- cubic copper (Cu) in Fm-3m, Co_Cu–P_Cu defect pair, 108-site supercell, 2.44 Å apart, on lattice sites 2.53 Å apart, sharing 4 host neighbours: r2SCAN shortest P-Cu distance 2.51 Å, displacement of P off the lattice site 0.04 Å